Relaxed structures from a DFT study of C on P's site in GaAl3P4 (P-43m)

They can include metastable forms and reference structures, such as a clean host or a free molecule. Learned potentials proposed many of the starting structures, and made any amorphous part.

A periodic cell (Al18CGa6P23, net moment 1 μB), relaxed in DD-RSH-CAM:
48
Lattice="-5.4726 -5.4726 5.4726 -5.4726 5.4726 5.4726 -5.4726 0 -10.9453" pbc="T T T"
Ga -5.477 0.01 -10.886
P -6.919 1.352 -6.846
P -9.605 -1.459 -6.743
Ga -5.42 0.037 -5.553
Al -8.275 2.748 -5.472
Al -8.383 -2.735 -5.103
P -6.717 -1.33 -4.186
P -9.62 1.363 -4.073
C -9.24 -3.399 -3.4
Al -11.096 -2.954 -2.952
Al -8.14 -0.04 -2.85
Al -2.764 0.025 -2.763
Al -5.454 -2.721 -2.746
Al -13.712 -0.025 -2.678
Al -10.988 2.754 -2.691
P -9.206 -1.957 -1.972
P -9.543 4.19 -1.486
P -4.085 -1.371 -1.382
P -6.869 1.356 -1.415
P -12.466 1.459 -1.287
Al -8.103 -2.814 -0.065
Al -8.214 2.789 -0.099
Ga -5.479 -0.001 -0.024
Ga -11.22 0.193 0.187
P -9.576 -4.045 1.32
P -6.839 -1.385 1.346
P -9.535 1.371 1.311
P -1.413 -1.39 1.398
P -12.47 -1.303 1.427
P -4.12 1.332 1.392
P -6.878 4.09 1.36
Al -10.992 -2.708 2.699
Al -8.211 -0.034 2.715
Al -13.837 0.371 2.703
Al -5.518 2.711 2.724
Al -5.492 -2.762 2.758
Al -2.802 -0.077 2.799
P -6.861 -4.131 4.111
P -9.576 -1.413 4.076
P -12.179 1.297 4.113
P -6.884 1.355 4.098
P -4.17 4.082 4.106
Al -8.241 -2.775 5.464
Ga -10.892 -0.064 5.496
Ga -5.51 -0.016 5.477
Al -8.232 2.721 5.486
P -6.913 -1.376 6.831
P -9.574 1.342 6.874

A periodic cell (Al18CGa6P23, charge +2, net moment 1 μB), relaxed in DD-RSH-CAM with forces of up to 0.13 eV/Å left:
48
Lattice="-5.4726 -5.4726 5.4726 -5.4726 5.4726 5.4726 -5.4726 0 -10.9453" pbc="T T T"
P -6.911 -1.403 -9.491
P -6.89 1.379 -6.827
P -9.602 -1.436 -6.749
Ga -5.408 0.043 -5.54
Al -8.266 2.747 -5.435
Al -8.349 -2.687 -5.145
P -6.692 -1.332 -4.173
P -9.636 1.362 -4.078
C -9.186 -3.407 -3.417
Al -11.112 -2.992 -2.987
Al -8.127 0.002 -2.895
Al -2.785 0.028 -2.777
Al -13.691 0.004 -2.686
Al -10.953 2.753 -2.666
Al -5.539 2.778 -2.733
P -8.994 -2.104 -2.11
P -9.54 4.2 -1.464
P -4.076 -1.348 -1.362
P -6.892 1.347 -1.403
P -12.462 1.476 -1.286
Al -8.209 2.8 -0.086
Al -8.102 -2.868 0.002
Ga -5.495 -0.002 -0.023
Ga -11.264 0.293 0.287
P -6.858 -1.379 1.347
P -9.514 1.39 1.333
P -9.613 -4.035 1.353
P -12.476 -1.288 1.445
P -4.138 1.333 1.394
P -6.877 4.107 1.366
Al -5.467 -2.733 2.734
Al -8.217 -0.034 2.733
Al -5.535 2.7 2.706
Al -10.884 2.766 2.744
Al -2.819 -0.023 2.817
Al -13.798 0.34 2.752
P -6.889 -4.062 4.092
P -9.574 -1.41 4.091
P -12.154 1.316 4.123
P -6.888 1.363 4.1
P -4.126 4.066 4.088
Ga -5.822 5.166 5.204
Al -8.269 -2.753 5.508
Ga -10.879 -0.063 5.514
Ga -5.513 0 5.459
Al -8.251 2.705 5.482
P -6.879 -1.367 6.845
P -9.568 1.347 6.884
